The (11-20) surface of Ga2NP (P3m1) (3.5 Å film) was studied in vdW-DF-C09 (remark: doubtful: it includes the strain energy of another functional's geometry), where its surface energy equals 0.63 J/m2.

Within DFT-LDA, a (101) slab of ε-titanium hydride (7.6 Å film) (remark: doubtful: it includes the strain energy of another functional's geometry) is found to have a surface energy of 1.73 J/m2.

A (11-20) slab of trigonal ordered Ta0.5Nb1.5Mo (No. 164) (9.1 Å film) was studied in DFT (PBE) (remark: doubtful: it includes the strain energy of another functional's geometry), where its surface energy equals 2.37 J/m2.

The (001) surface of FeSb2 (Pnnm) (4.7 Å film) was studied in DFT (PBEsol) (remark: doubtful), where its surface energy equals 1.12 J/m2.

A (11-20) slab of rhombohedral AlTaCSi (No. 160) (4.5 Å film) was studied in AM05 (remark: doubtful: it includes the strain energy of another functional's geometry), where its surface energy equals 2.25 J/m2.

Within MACE-MPA-0 (machine-learned potential), a (10-10) slab of trigonal PtCrSb2 (No. 164) (7.1 Å film) is found to have a surface energy of 0.67 J/m2.

Within DFT (PBE), a (100) slab of CrB-type nickel monoboride (5.8 Å film) (remark: doubtful: it includes the strain energy of another functional's geometry) is found to have a surface energy of 2.22 J/m2.

Within DFT-LDA, a (010) slab of monoclinic ZnSnAsP (No. 9) (4.1 Å film) (remark: doubtful: it includes the strain energy of another functional's geometry) is found to have a surface energy of 0.68 J/m2.

Within DFT (PBEsol), the (100) surface of PbSnSe2 (P4/nmm) (8.7 Å film) (remark: doubtful: it includes the strain energy of another functional's geometry) is found to have a surface energy of 0.41 J/m2.

A (010) slab of monoclinic ordered In0.25Ga0.5Al0.25P (No. 8) (5.9 Å film) was studied in PET-MAD-S 1.6 (machine-learned potential), where its surface energy equals 0.81 J/m2.

Within SevenNet-l3i5+D3(BJ) (machine-learned potential), a (010) slab of monoclinic ordered Hf0.5Zr0.5O2 (No. 11) (5.4 Å film) is found to have a surface energy of 1.90 J/m2.

Within MACE-MPA-0 (machine-learned potential), a (100) slab of orthorhombic TiVO4 (No. 65) (6.4 Å film) is found to have a surface energy of 0.21 J/m2.

Within WC, a (110) slab of tetragonal Mo2Cr (No. 139) (6.5 Å film) (remark: doubtful: it includes the strain energy of another functional's geometry) is found to have a surface energy of 3.14 J/m2.

Within SevenNet-0 (machine-learned potential), the (110) surface of Heusler Co2MnGa (Fm-3m) (8.0 Å film) is found to have a surface energy of 1.75 J/m2.

Within r2SCAN meta-GGA, the (11-20) surface of Ni2SbAs (P-6m2) (11.3 Å film) (remark: doubtful: it includes the strain energy of another functional's geometry) is found to have a surface energy of 1.00 J/m2.

The (001) surface of beta-TaNO (P21/c) (5.1 Å film) was studied in PET-OMat-S (machine-learned potential), where its surface energy equals 1.48 J/m2.